Calculated properties

crystal	symmetry	system	theory	remark	result
O4PtTi	I41md, tetragonal	-	BEEF-vdW	-	conduction-band effective mass 0.99 m0
UAu2	P6/mmm	Ga substituting for Au, 1 in 24	rVV10	not the ground state	mean density of states in a window of roughly ±0.4 eV centred on EF 1.504 states/eV per atom; DOS spin polarization near EF 60.68 %; net spin magnetization integrated over the cell 27.7 Bohr magnetons; largest atomic spin magnetic moment 1.963 Bohr magnetons
MgS3Te3Zn5	P3m1, trigonal	neutral tellurium-site vacancy (site 2 of 3), 36-atom supercell, referenced to the pure elements	r2SCAN	-	E_form 3.0 eV
CoNbSe6Ta	Cm, monoclinic	-	r2SCAN+rVV10	doubtful: the cell and its end members may not have kept one structure	enthalpy of mixing ΔH_mix from the C2/m end members CoTa2Se6 and CoNb2Se6 -0.181 meV atom⁻¹
Rb2AuCl	R-3m	S substituting for Cl, 1 in 7	DSH	doubtful	computed largest gap near EF 2.705 eV
1T-Se2Ti	-	substitutional cobalt impurity at the titanium site, 1 in every 9 substituted	r2SCAN	doubtful: it includes the strain energy of another functional's geometry	ΔE_sub 3.5 eV
MgBi2O6	P42/mnm	Zn substituting for Mg, 1 in 4	r2SCAN	-	computed HOMO-LUMO energy gap ΔEHL 0.000 eV
Sc2TiRh3	P4/mmm	(101) surface, 11.9 Å film	r2SCAN	-	mean NN distance 2.610 Å; geometric slab thickness excluding atomic radii 10.88 Å; separation of the closest pair of atoms 2.417 Å